dissociation of adsorbed SiFI2 into SiI2* and F* on Si-terminated t-MoSi2(112) (tetragonal) was studied in harmonic transition-state theory on rev-vdW-DF2 (remark: this method missed its lab check on barriers; only an estimate, as no saddle converged), where its log10 of the rate constant of the forward reaction in s⁻¹ at 200 °C equals 7.6, its log10 of the rate constant of the forward reaction in s⁻¹ at 300 °C equals 8.5 and its log10 of the rate constant of the forward reaction in s⁻¹ at 400 °C equals 9.1.